Computed values

orthorhombic CrCs2Br2Cl2 (Cmce)
functional: r2SCAN+U+rVV10
density-of-states mass of conduction electrons: 5.1 mₑ
effective density of states for electrons at T = 300 K: 2.9e+20 per cm³
energy separation to the next conduction band of the same spin: 0.00 eV
energy separation to the opposite-spin conduction band minimum: 2.02 eV
hole effective mass mp*: 2.1 mₑ
density of states effective mass of holes: 5.8 mₑ

triclinic GdSeO3F (P-1)
functional: r²SCAN
density-of-states mass of conduction electrons: 6.0 mₑ
effective density of states for electrons at T = 300 K: 3.7e+20 per cm³
energy separation to the next conduction band of the same spin: 0.02 eV
energy separation to the opposite-spin conduction band minimum: 0.22 eV
hole effective mass mp*: 2.4 mₑ
density of states effective mass of holes: 2.6 mₑ

rhombohedral Cd4KAsP2 (R-3m)
functional: r2SCAN+rVV10
density-of-states mass of conduction electrons: 0.065 mₑ
effective density of states for electrons at T = 300 K: 4.1e+17 per cm³
energy offset of the second conduction band from the first: 0.68 eV
hole effective mass mp*: 0.49 mₑ
density of states effective mass of holes: 0.97 mₑ
effective density of states in the valence band at 300 K: 2.4e+19 per cm³

6H-perovskite Ru2GdBa3O9
functional: r²SCAN
density-of-states mass of conduction electrons: 2.4 mₑ
effective density of states for electrons at T = 300 K: 9.6e+19 per cm³
energy separation to the next conduction band of the same spin: 0.08 eV
hole effective mass mp*: 10 mₑ
density of states effective mass of holes: 8.1 mₑ
effective density of states in the valence band at 300 K: 5.8e+20 per cm³

Ni2In-type calcium fluoride
functional: r²SCAN
density-of-states mass of conduction electrons: 0.68 mₑ
effective density of states for electrons at T = 300 K: 1.4e+19 per cm³
energy offset of the second conduction band from the first: 1.14 eV
hole effective mass mp*: 2.6 mₑ
density of states effective mass of holes: 4.0 mₑ
effective density of states in the valence band at 300 K: 2e+20 per cm³

hexagonal TmErH2I4 (P-6m2)
functional: r2SCAN+rVV10
density-of-states mass of conduction electrons: 3.4 mₑ
effective density of states for electrons at T = 300 K: 1.6e+20 per cm³
energy offset of the second conduction band from the first: 0.43 eV
hole effective mass mp*: 1.0 mₑ
density of states effective mass of holes: 1.8 mₑ
effective density of states in the valence band at 300 K: 6.2e+19 per cm³

monoclinic WTl2Br4Cl2 (C2/m)
functional: r2SCAN+U+rVV10
density-of-states mass of conduction electrons: 2.3 mₑ
effective density of states for electrons at T = 300 K: 8.6e+19 per cm³
energy separation to the next conduction band of the same spin: 1.03 eV
hole effective mass mp*: 1.7 mₑ
density of states effective mass of holes: 2.6 mₑ
effective density of states in the valence band at 300 K: 1.1e+20 per cm³

C15H26Br2N2Zn (P1)
functional: r2SCAN+rVV10
density-of-states mass of conduction electrons: 2.2 mₑ
effective density of states for electrons at T = 300 K: 8.1e+19 per cm³
energy offset of the second conduction band from the first: 0.76 eV
hole effective mass mp*: 4.7 mₑ
density of states effective mass of holes: 5.5 mₑ
effective density of states in the valence band at 300 K: 3.2e+20 per cm³

tetragonal ordered Ba0.75Sr0.25ClF (P4mm)
functional: r²SCAN
density-of-states mass of conduction electrons: 0.68 mₑ
effective density of states for electrons at T = 300 K: 1.4e+19 per cm³
energy offset of the second conduction band from the first: 0.28 eV
hole effective mass mp*: 6.9 mₑ
density of states effective mass of holes: 10 mₑ
effective density of states in the valence band at 300 K: 8.5e+20 per cm³

triclinic Zr3Gd4O12 (P-1)
functional: r²SCAN
density-of-states mass of conduction electrons: 2.7 mₑ
effective density of states for electrons at T = 300 K: 1.1e+20 per cm³
energy separation to the next conduction band of the same spin: 0.09 eV
hole effective mass mp*: 6.9 mₑ
density of states effective mass of holes: 5.9 mₑ
effective density of states in the valence band at 300 K: 3.6e+20 per cm³

tetragonal InBa3S4Cl (I4/mcm)
functional: r2SCAN+rVV10
density-of-states mass of conduction electrons: 0.51 mₑ
effective density of states for electrons at T = 300 K: 9.2e+18 per cm³
energy offset of the second conduction band from the first: 0.36 eV
hole effective mass mp*: 1.2 mₑ
density of states effective mass of holes: 1.2 mₑ
effective density of states in the valence band at 300 K: 3.4e+19 per cm³

K3NaPu2O9 (P-3m1)
functional: r²SCAN
density-of-states mass of conduction electrons: 8.3 mₑ
effective density of states for electrons at T = 300 K: 6e+20 per cm³
energy separation to the next conduction band of the same spin: 0.00 eV
hole effective mass mp*: 3.6 mₑ
density of states effective mass of holes: 8.8 mₑ
effective density of states in the valence band at 300 K: 6.5e+20 per cm³

monoclinic TiMnTlTe3 (P21/m)
functional: r2SCAN+rVV10
density-of-states mass of conduction electrons: 3.3 mₑ
effective density of states for electrons at T = 300 K: 1.5e+20 per cm³
energy separation to the next conduction band of the same spin: 0.00 eV
hole effective mass mp*: 1.5 mₑ
density of states effective mass of holes: 3.5 mₑ
effective density of states in the valence band at 300 K: 1.7e+20 per cm³

trigonal Pa2CaS6 (P-31m)
functional: r2SCAN+rVV10
density-of-states mass of conduction electrons: 16 mₑ
effective density of states for electrons at T = 300 K: 1.6e+21 per cm³
energy offset of the second conduction band from the first: 0.00 eV
hole effective mass mp*: 1.8 mₑ
density of states effective mass of holes: 7.8 mₑ
effective density of states in the valence band at 300 K: 5.5e+20 per cm³

monoclinic MnCaCsCl5 (C2/c)
functional: r2SCAN+U+rVV10
density-of-states mass of conduction electrons: 0.54 mₑ
effective density of states for electrons at T = 300 K: 9.9e+18 per cm³
energy separation to the next conduction band of the same spin: 0.05 eV
energy separation to the opposite-spin conduction band minimum: 0.10 eV
hole effective mass mp*: 2.5 mₑ
density of states effective mass of holes: 1.5 mₑ

rhombohedral W2Zn2SrRa3O12 (R3m)
functional: r²SCAN
density-of-states mass of conduction electrons: 3.5 mₑ
effective density of states for electrons at T = 300 K: 1.7e+20 per cm³
energy offset of the second conduction band from the first: 0.22 eV
hole effective mass mp*: 1.3 mₑ
density of states effective mass of holes: 8.1 mₑ
effective density of states in the valence band at 300 K: 5.8e+20 per cm³